Simulation summary

Q: What does Boltzmann equation in r2SCAN+rVV10 give for TaOI2 [Pmma] (temperature: 300)?
A: The average κL at 300 K (BTE, r2SCAN) is 11.47 W/mK, the lowest principal lattice thermal conductivity at 300 K from the phonon Boltzmann equation with r2SCAN force constants is 0.86 W/mK, the κL,max/κL,min (r2SCAN+vdW, 300 K) is 25.4, the r2SCAN+vdW average phonon linewidth-to-frequency ratio at 300 K is 1.0 % and the relative coherence contribution to the lattice thermal conductivity at 300 K (BTE, r2SCAN) is 2 %.

Task: estimate the Boltzmann equation in r2SCAN result for Rb2Al2O(BO3)2 [P-31c, no. 163] (temperature: 300).
Answer: average κL at 300 K (BTE, r2SCAN) 1.26 W/mK, lowest principal lattice thermal conductivity at 300 K from the phonon Boltzmann equation with r2SCAN force constants 0.73 W/mK, κL,max/κL,min at 300 K (r2SCAN, BTE) 2.10, mean fractional phonon linewidth ⟨Γ/ω⟩ at T = 300 K from r²SCAN 5.3 % and relative coherence contribution to the lattice thermal conductivity at 300 K (r2SCAN) 27 %

Task: estimate the Boltzmann equation in r2SCAN+rVV10 result for Y2MgCBr4 [R-3m] (temperature: 300).
Answer: average κL at 300 K (BTE, r2SCAN) 5.13 W/mK, lowest principal lattice thermal conductivity at 300 K from the phonon Boltzmann equation with r2SCAN force constants 0.57 W/mK and κL,max/κL,min (r2SCAN+vdW, 300 K) 13.0

Task: estimate the Boltzmann equation in r2SCAN+rVV10 result for LaSeBr [Pnma] (temperature: 300).
Answer: average κL at 300 K (BTE, r2SCAN) 0.70 W/mK

Task: estimate the Boltzmann equation in r2SCAN+U result for CdNiF6 [P312, no. 149] (temperature: 300).
Answer: average κL at 300 K (BTE, r2SCAN) 2.41 W/mK

Q: What does Boltzmann equation in r2SCAN give for Cu2HgO4 [I41/a]?
A: The average κL at 300 K (BTE, r2SCAN) is 5.46 W/mK.

Q: What does Boltzmann equation in r2SCAN+rVV10 give for Ba2P7Br [P21/m, no. 11]?
A: The average κL at 300 K (BTE, r2SCAN) is 1.18 W/mK.

Task: estimate the Boltzmann equation in r2SCAN result for BaY2PdO5 [P4/mbm, no. 127].
Answer: average κL at 300 K (BTE, r2SCAN) 3.21 W/mK

Q: What does Boltzmann equation in r2SCAN+rVV10 give for CsPd2Se3 [R-3m, no. 166]?
A: The average κL at 300 K (BTE, r2SCAN) is 1.64 W/mK, the lowest principal lattice thermal conductivity at 300 K from the phonon Boltzmann equation with r2SCAN force constants is 0.60 W/mK, the r2SCAN+vdW average phonon linewidth-to-frequency ratio at 300 K is 1.2 % and the κL,max/κL,min at 300 K (r2SCAN, BTE) is 3.57.

Task: estimate the Boltzmann equation in r2SCAN+rVV10 result for DySCl [Pmmn, no. 59] (temperature: 300).
Answer: average κL at 300 K (BTE, r2SCAN) 4.66 W/mK, lowest principal lattice thermal conductivity at 300 K from the phonon Boltzmann equation with r2SCAN force constants 0.81 W/mK, κL,max/κL,min (r2SCAN+vdW, 300 K) 8.5, r2SCAN+vdW average phonon linewidth-to-frequency ratio at 300 K 1.7 % and relative coherence contribution to the lattice thermal conductivity at 300 K (BTE, r2SCAN) 2 %

Q: What does Boltzmann equation in r2SCAN give for SrPbGeS4 [Ama2, no. 40] (temperature: 300)?
A: The average κL at 300 K (BTE, r2SCAN) is 0.42 W/mK.

Task: estimate the Boltzmann equation in r2SCAN result for Cu2CoAlO4 [P-3m1, no. 164] (temperature: 300, grain: 20).
Answer: average κL at 300 K (BTE, r2SCAN) 78.59 W/mK and phonon thermal conductivity for 20 nm grains at 300 K calculated with r2SCAN 15.9 W/mK